DFT results

interstitial O in amorphous In-Ga-Zn oxide (In:Ga:Zn = 1:3:2), at a site where it rests at charge 0 as a peroxide ion, with O bonded to Ga at 1.87 Å, Zn at 2.05 Å, and O bonded to Zn at 2.07 Å, In at 2.14 Å, Fermi level at the conduction band minimum, against ½O2 | r²SCAN (remark: a learned potential made the glass; not checked against measurements, and a related check on crystals missed; one site in one model) | formation energy (charge 0) 0.90 eV | formation energy (charge -2) -1.13 eV
MoH2Cp adsorbed on Mo(111) | optB88-vdW//rev-vdW-DF2 (remark: the same calculation in rev-vdW-DF2 missed its lab check) | formation energy (against Mo(s), CH4(g) and H2(g)) 2.53 eV
atomic B on the Si-terminated WSi2(112) surface (tetragonal phase) | rev-vdW-DF2 (remark: this method missed its lab check; an adsorbed atom has sunk below the surface) | formation energy (against BH3(g) and H2(g)) -0.48 eV
CH2CHC(O)CHC* on Ru(0001) | optB88-vdW//rev-vdW-DF2 (remark: the same calculation in rev-vdW-DF2 missed its lab check) | formation energy (against CH4(g), H2O(g) and H2(g)) 4.16 eV
oxygen interstitial (O_i) in a-In-Ga-Zn-O with In:Ga:Zn = 2:1:2, at a site where it rests at charge 0 as a peroxide ion, with O bonded to Ga at 1.88 Å, Zn at 2.01 Å, and O bonded to In at 2.12 Å, Zn at 2.16 Å, In at 2.50 Å, Fermi level at the conduction band minimum, against ½O2 | DD-PBE0 (remark: a learned potential made the glass; not checked against measurements, and a related check on crystals missed; a single hole may be bound too weakly; one site in one model) | formation energy (charge -1) 0.24 eV
atomic H adsorbed on Si-terminated C54-TiSi2(111) precovered with 4.4 CH3CH(CH3)O per nm², 1.36 nm² cell | RPBE//rev-vdW-DF2 (remark: the same calculation in rev-vdW-DF2 missed its lab check on clean surfaces; the surface itself rearranges; the layer has a lower arrangement that the search missed; the search may have missed a lower arrangement of the layer) | formation energy (against H2(g)) -0.17 eV | change in adsorption energy from the clean surface (positive if weaker) -0.04 eV
HfNI2 on Hf/N-terminated HfN(100) | RPBE//rev-vdW-DF2 (remark: the same calculation in rev-vdW-DF2 missed its lab check; the program warned about an electronic state) | formation energy (against Hf(s), HI(g), NH3(g) and H2(g)) -4.28 eV
+2 charged peroxide defect (self-trapped holes) in amorphous indium gallium zinc oxide (In:Ga:Zn = 1:4:1), localized within a few Å of an O site at the valence band maximum, originally coordinated by two Ga (1.83, 1.84 Å) and one Zn (1.96 Å), Fermi level at the CBM, referenced to the pristine film | r²SCAN (remark: a learned potential made the glass; not checked against measurements, and a related check on crystals missed; one site in one model) | formation energy (charge +2) 3.39 eV
CH2NC(CH3)NC* on Ir(111) | rev-vdW-DF2 (remark: this method missed its lab check) | formation energy (against CH4(g), NH3(g) and H2(g)) 3.95 eV
oxygen interstitial (O_i) in a-In-Ga-Zn-O with In:Ga:Zn = 1:3:6, at a site where it rests at charge 0 as a peroxide ion, with O bonded to Ga at 1.95 Å, Zn at 2.00 Å, Zn at 2.23 Å, and O bonded to In at 2.31 Å, In at 2.36 Å, Fermi level at the conduction band minimum, against ½O2 | HSE06 (relaxed in HSE06) (remark: a learned potential made the glass; not checked against measurements, and a related check on crystals missed; one site in one model) | formation energy (charge 0) 1.18 eV | formation energy (charge -1) 0.35 eV
F on O's site in amorphous Ga-Zn oxide (Ga:Zn = 1:5), at an O site originally bonded to Ga at 1.82 Å, Ga at 1.84 Å, Zn at 1.98 Å, Fermi level at the conduction band minimum, against ½F2 and ½O2 | HISS (remark: a learned potential made the glass; not checked against measurements; one site in one model) | formation energy (charge +1) 0.13 eV
oxygen interstitial (O_i) in a-In-Ga-Zn-O with In:Ga:Zn = 3:1:1, at a site where it rests at charge 0 as a peroxide ion, with O bonded to Zn at 1.96 Å, In at 2.22 Å, In at 2.26 Å, and O bonded to Ga at 2.03 Å, Zn at 2.05 Å, In at 2.59 Å, Fermi level at the conduction band minimum, against ½O2 | HISS (remark: a learned potential made the glass; not checked against measurements, and a related check on crystals missed; one site in one model) | formation energy (charge 0) 0.80 eV | formation energy (charge -2) -1.84 eV
interstitial N2 molecule in amorphous In-Ga-Zn oxide (In:Ga:Zn = 5:1:3), next to a cavity, relaxed structure at charge 0: N2 molecule bound to Zn through one N at 2.48 Å, other N not metal-bound, EF at CBM, vs. N2(g) | r²SCAN (remark: a learned potential made the glass; not checked against measurements; without dispersion; one site in one model) | formation energy (charge 0) 0.70 eV
CH3N(CH2)CH2C(CH3)(O)O* on Cu(111) | rev-vdW-DF2 (remark: this method missed its lab check) | formation energy (against CH4(g), NH3(g), H2O(g) and H2(g)) 5.63 eV
adsorbed SiClN(CH3)2 on the silicon-terminated (210) surface of TiSi (indexed with b < c < a) | optB88-vdW//rev-vdW-DF2 (remark: the same calculation in rev-vdW-DF2 missed its lab check) | formation energy (against CH4(g), NH3(g), SiH4(g), HCl(g) and H2(g)) -0.74 eV
oxygen vacancy near the a-HfO2/a-InGa3Zn2O8 interface, at a depth of 0.7 Å in amorphous InGa3Zn2O8 from interface 1, with 1 Ga, 1 Hf and 1 Zn nearest neighbors, EF = E_VBM of a-InGa3Zn2O8, relative to molecular O2 | HSE06 (remark: one site in one model; a nearby site is lower; a lower state of another sort isn't counted; not converged with the cell's size; a lower structure may be missing; not checked against measurements) | formation energy (charge +2) -2.88 eV
substitutional F on the O site in amorphous Ga-Zn-O (Ga:Zn = 5:1), O site with O–Ga bonds of 1.83, 1.86 and 1.93 Å before defect formation, εF at the CBM, μ = ½E(F2) and ½E(O2) | DD-PBE0 (remark: a learned potential made the glass; not checked against measurements; one site in one model) | formation energy (charge +1) 1.19 eV
Rh(cyclo[C(CHCH3)CHCHCHCH]) adsorbed on Rh(111) precovered with 4.0 N per nm², A = 1.01 nm² | rev-vdW-DF2 (remark: this method missed its lab check on clean surfaces) | formation energy (against Rh(s), CH4(g) and H2(g)) 6.36 eV
surface-bound CH3N on silicon-terminated Mo5Si3(110) | RPBE//rev-vdW-DF2 (remark: the same calculation in rev-vdW-DF2 missed its lab check) | formation energy (against CH4(g), NH3(g) and H2(g)) 0.65 eV
Ti(CH3CH(CH3)O)2(NH2) adsorbed on N/Ti-terminated TiN(100) | optB88-vdW//rev-vdW-DF2 (remark: the same calculation in rev-vdW-DF2 missed its lab check) | formation energy (against Ti(s), CH4(g), H2O(g), NH3(g) and H2(g)) -1.14 eV
interstitial H near the SiO2/Si0.5Ge0.5(001) interface, with Si0.5Ge0.5 strained to match Si, 0.4 Å into the amorphous SiO2 from interface 1, bonded to 1 Si at charge +1, bonded to 1 Si at charge -1, Fermi level at the VBM of Si0.5Ge0.5, against H2 molecules | r²SCAN (remark: one site in one model; not checked against measurements) | formation energy (charge +1) 0.10 eV
SiClCH2CHCH2 on δ-Ni2Si(100), Ni-terminated, in the b < a < c axis setting | optB88-vdW//rev-vdW-DF2 (remark: the same calculation in rev-vdW-DF2 missed its lab check) | formation energy (against CH4(g), SiH4(g), HCl(g) and H2(g)) 0.17 eV
atomic Si adsorbed on Co/Si-terminated CoSi(100) precovered with 14.1 Si per nm², A = 1.56 nm² | r2SCAN+rVV10//rev-vdW-DF2 (remark: the same calculation in rev-vdW-DF2 missed its lab check on clean surfaces; an adsorbed state may be short-lived; the slab's lower magnetic state isn't used) | formation energy (against SiH4(g) and H2(g)) 0.08 eV
oxygen interstitial (O_i) in amorphous In-Zn oxide with In:Zn = 1:5, at a site where it rests at charge 0 as a peroxide ion, with O bonded to In at 2.19 Å, Zn at 2.32 Å, and O bonded to Zn at 1.99 Å, Zn at 2.02 Å, In at 2.34 Å, Fermi level at the conduction band minimum, against ½O2 | HSE06 (relaxed in HSE06) (remark: a learned potential made the glass; not checked against measurements, and a related check on crystals missed; one site in one model) | formation energy (charge -1) -0.24 eV | formation energy (charge -2) -1.32 eV
atomic H adsorbed on Ni/Si-terminated NiSi(111) precovered with 1.9 (Cp) per nm², 1.54 nm² cell | rev-vdW-DF2 (remark: this method missed its lab check on clean surfaces) | formation energy (against H2(g)) -0.59 eV
oxygen vacancy near the a-Al2O3/a-InGa3Zn2O8 interface, 3.9 Å deep in a-InGa3Zn2O8 from interface 2, bonded to 2 Ga and 1 Zn, for EF at the valence band edge of a-InGa3Zn2O8 and O2 molecules as the reservoir | HSE06 (remark: one site in one model; a lower structure may be missing; not checked against measurements) | formation energy (charge +2) -1.53 eV
surface-bound Ni(CH2CHCH2)(CH2CHCH) on silicon-terminated NiSi2(111) | RPBE//rev-vdW-DF2 (remark: the same calculation in rev-vdW-DF2 missed its lab check) | formation energy (against Ni(s), CH4(g) and H2(g)) 6.64 eV
substitutional N on the O site in amorphous In-Ga-O (In:Ga = 2:1), at an O site with original Ga–O bonds of 1.92 and 1.93 Å and In–O bonds of 2.12 and 2.17 Å, EF at the CBM, referenced to ½N2 and ½O2 | HSE06 (remark: a learned potential made the glass; not checked against measurements, and a related check on crystals missed; one site in one model) | formation energy (charge +1) 5.81 eV | formation energy (charge -1) 3.94 eV
AlHCp adsorbed on Al-terminated θ-CuAl2(001) | RPBE//rev-vdW-DF2 (remark: the same calculation in rev-vdW-DF2 missed its lab check) | formation energy (against Al(s), CH4(g) and H2(g)) 6.15 eV
substitutional N on the O site in amorphous In-Ga-O (In:Ga = 1:2), O site with O–Ga bonds of 1.88, 1.91 and 1.95 Å before defect formation, εF at the CBM, μ = ½E(N2) and ½E(O2) | HSE06 (relaxed in HSE06) (remark: a learned potential made the glass; not checked against measurements, and a related check on crystals missed; one site in one model) | formation energy (charge +1) 5.48 eV | formation energy (charge 0) 4.38 eV | formation energy (charge -1) 3.25 eV
+2 charged peroxide defect (self-trapped holes) in amorphous indium gallium zinc oxide (In:Ga:Zn = 4:1:1), EF at the conduction band minimum, pristine-film reference, on atoms within a few Å of an O site with states at the VBM (original first shell: 1 Zn at 1.98 Å, 2 In at 2.05 and 2.13 Å) | r²SCAN (remark: a learned potential made the glass; not checked against measurements, and a related check on crystals missed; one site in one model) | formation energy (charge +2) 2.21 eV
V_O+2H complex in a-InGaZnO (In:Ga:Zn = 4:2:3), averaged over sites, EF = CBM, ½O2 and ½H2 references | r²SCAN (remark: a learned potential made the glass; not checked against measurements) | formation energy (charge +2) 2.05 eV | formation energy (charge 0) 4.02 eV